Task: estimate the r²SCAN result for Zr5Ni4Al (P4/m).
Answer: elastic constant (C16) -4.6 GPa